First-principles data

amorphous InGaZnO4 with a surface OH density of 6.9 nm⁻², Mg atom (bonded to 5 O of the surface) of the adsorbed product of the step O-H* + O-Mg(C5H5)* → (O)2Mg* + CpH (earlier: MgCp2 binds at O-H and loses Cp as CpH), adsorbate coverage of 0.86 per nm² by PBEsol ΔSCF on r2SCAN+rVV10 geometries (remark: its lab check passed, but had no case like this; one small patch, and a learned potential made the glass; the surface is metastable, as it has a lower form; its calibration, in a metal, may not carry over; the product may have lower forms) → Mg 2p3/2 binding energy (referenced to the vacuum level of the adsorbate-free surface, calibrated to one measured line) 54.94 eV
rutile phase of TiO2, (110) film strained 50% of the way to the lattice of RuO2, space group Cmm2, the ideal rutile cell's axes a ≤ b by LDA (remark: the same calculation in r2SCAN+rVV10 missed its lab check; functionals disagree on how polar it is; the cell is polar, so this may be a frozen ferroelectric's response; r2SCAN+rVV10 missed a lab check of how strain shifts anatase's soft mode; undoped rutile TiO2 comes out much too soft) → frequency of the soft mode polarized along a 95 1/cm, polar soft-mode frequency ωSM along b 95 1/cm, soft-mode frequency along the c axis 61 1/cm, soft-mode dielectric strength normalised to the sum over all polar phonons (E ∥ a) 0.64, soft-mode share of the b-axis lattice permittivity 0.64, relative weight of the soft mode in the phonon part of the permittivity (E ∥ c) 0.92
gaseous ZrCl(NH2)2, name: diamidochlorozirconium by ωB97X-D3(BJ) → net atomic charge of zirconium in the Hirshfeld scheme 0.58 e, net atomic charge of chlorine in the Hirshfeld scheme -0.26 e, net charge of each amido ligand from Hirshfeld population analysis -0.16 e, unpaired spin population on zirconium from Hirshfeld analysis 0.96, unpaired spin population on chlorine from Hirshfeld analysis 0.02, integrated Hirshfeld spin density on each amido ligand 0.01
uncovered W(110) vs. NH2/NH-terminated amorphous Si3N4 (4.3 and 4.3 per nm² respectively), initial uptake of (diisopropylamino)silane with no inhibitor, p_precursor = 10 Pa by transition-state theory on r2SCAN+rVV10 (no better than guessing on published processes) (remark: this method missed its lab check on sticking probabilities; first steps on ideal surfaces, not a film's selectivity; one patch of a glass that a learned potential made; the slab has a lower form; this approach missed its lab check on selectivity; uptake on Si3N4 may be too low; uptake on W(110) may be too high) → log10[uptake rate on W(110) / uptake rate on Si3N4] at 150 °C 12.6, log10[uptake rate on W(110) / uptake rate on Si3N4] at 250 °C 11.4, log10[uptake rate on W(110) / uptake rate on Si3N4] at 350 °C 10.6
Si_Pt in PtSi(011) (Si termination, depth 4.0 Å), c > a > b cell setting by r2SCAN+rVV10 on rescaled rev-vdW-DF2 geometries (remark: the same calculation in rev-vdW-DF2 missed its lab check on pure metals) → substitution energy E_sub (Si on the Pt site, elemental solid reference states) 3.11 eV
decomposition of adsorbed Ru(C6H6)(chd) to adsorbed Ru(C6H6) and adsorbed 1,3-cyclohexadiene on Ru(10-15), chd: 1,3-cyclohexadiene by rev-vdW-DF2 (remark: this method missed its lab check; the barrier may be too low, as DFT didn't follow the whole path; DFT didn't follow the whole path) → Ea from the adsorbed reactant 0.35 eV, transition-state energy referenced to the vapour-phase reactant -3.73 eV
3C-silicon carbide [F-43m], lead-for-carbon substitution (Pb_{C}), neutral, defect concentration 1 × 10²⁰ cm⁻³ by PBEsol (partly with r2SCAN force constants) + T-matrix and Boltzmann transport (remark: the same calculation in r2SCAN missed its lab check) → LTC at room temperature with the defect modelled solely by its mass difference ΔM 151 W m-1 K-1, lattice thermal conductivity at room temperature with defect scattering from force-constant changes only 267 W m-1 K-1
Al(N(CH3)2)2(acac) adsorbed on the Al/Ir-terminated IrAl(110) surface, acac: acetylacetonate by rev-vdW-DF2 (remark: this method missed its lab check on binding energies) → harmonic-oscillator adsorption free energy at 10 Pa, 200 °C -0.79 eV, harmonic-oscillator adsorption free energy at 10 Pa, 300 °C -0.41 eV, harmonic-oscillator adsorption free energy at 10 Pa, 400 °C -0.02 eV
the gas-phase dissociative ionization e⁻ + CF3I → CF3 + I⁺ + 2 e⁻ by ωB97M-V//ωB97X-D3(BJ) → minimum energy thermochemically required for the reaction at 0 K 12.59 eV
surface reaction NH3(ads) + O(ads) → NH2(ads) + OH(ads) on Mo(110) bearing 8.0 preadsorbed O per nm², in-plane cell area 1.12 nm² by r2SCAN+rVV10//rev-vdW-DF2 (remark: not checked against measurements) → energy change of the surface reaction, each species adsorbed on its own 0.25 eV
surface reaction BH3* → BH2* + H* over Rh(111) in the presence of 1.3 adsorbed acac groups per nm², 1.57 nm² cell, acac: acetylacetonate by r2SCAN+rVV10//rev-vdW-DF2 (remark: the same calculation in rev-vdW-DF2 missed its lab check on clean surfaces' barriers; a bond is so stretched that an adsorbate may be little more than its pieces; the slab's lower magnetic state isn't used) → reverse activation barrier from the separately adsorbed products 0.25 eV
Al/Ni-terminated NiAl(110) with adsorbed Ni(C2H5)Cl by r2SCAN+rVV10//rev-vdW-DF2 (remark: the same calculation in rev-vdW-DF2 missed its lab check) → formation energy relative to Ni(s), CH4(g), HCl(g) and H2(g) 0.61 eV